Simulation summary

According to revM06, ZnInGaSe3Te (P1) (-2.4% uniaxial strain along [100]) has a theoretical E_gap of 3.41 eV.

At the GGA-PBEsol level, Ni6Pd3Pt (Cm) (Cm ordered phase, 36% dissimilar pairs) shows a theoretical E_gap of 0.00 eV.

According to AM05, Ag4AlLa5 (P4/mmm) has a theoretical E_gap of 0.00 eV.

According to rVV10, CCl3F3Ge (C2/m) (uniaxial strain ε = +3% along [100]) has a theoretical E_gap of 4.09 eV.

According to HSE, AuBiSn (Cm) (constrained to the InSnBi lattice) has a theoretical E_gap of 0.00 eV.

According to HSE, CuLa3Se7Sn (P63) has a theoretical E_gap of 2.26 eV.

According to GGA-PBEsol, AlCoRh (F-43m) has a theoretical E_gap of 0.00 eV.

According to r2SCAN+rVV10, CLaOs2Zn2 (P4/mmm) has a theoretical E_gap of 0.00 eV.